OH-terminated amorphous SiO2 (4.1 OH nm⁻²), reaction [C11H19O2]* + RuO4 → [C11H19O2]O2RuO2* at a full inhibitor layer of 2,2,6,6-tetramethyl-3,5-heptanedione (enol) (bound by Hthd + OH* → C11H19O2* + H2O; 1.4 per nm²), less one molecule per cell,, slab cell with a surface area of 1.45 nm² | rev-vdW-DF2//r²SCAN+rVV10 (remark: not checked against measurements; one patch of a glass that a learned potential made; other bonds change too; the slab has a lower form) | energy change of reaction from isolated reactants to adsorbed products: -1.15 eV
zinc-blende SiGe (space group F-43m), interstitial Cu, an ordered alloy, charge 0, spin 1/2, about Td symmetry, nucleus: Si with 4 Ge at 2.40 Å, 9.9 Å from the atom with the most spin, mean of 12 alike | r²SCAN on HSE06 geometries (remark: probably depends on the cell's size; the isotropic part lacks core polarization) | Si-29 contact hyperfine constant: -4.52 MHz | axial component b of the ²⁹Si hyperfine tensor (A∥ = a + 2b): -0.45 MHz
unsupported (010) nanosheet comprising 5 cationic layers of orthorhombic Pbcn-ZrO2, indices in the a, b, c = 5.0, 5.6, 5.2 Å setting, adsorbate-free | HSE06 on r²SCAN+rVV10 geometries (remark: not checked against measurements; the Pbcn crystal isn't quite a minimum; it may have no barrier to the lower form; only metastable; the k-mesh can miss a band edge) | higher of the two faces' vacuum levels minus the valence band edge energy: 5.25 eV | ionisation potential referenced to the lower of the two faces' vacuum levels: 5.22 eV | electron affinity of the surface with the higher vacuum level: 1.27 eV | electron affinity of the surface with the lower vacuum level: 1.23 eV | calculated energy gap (counting any surface states): 3.98 eV
H2O adsorbed on Si(100)-(2×1), with one OH and one H on each dimer, and every OH on the same side of the row, coverage 0.85 per nm², intact | r²SCAN+rVV10 (remark: not checked against measurements) | electronic adsorption energy ΔE_ads, exothermic negative: -0.70 eV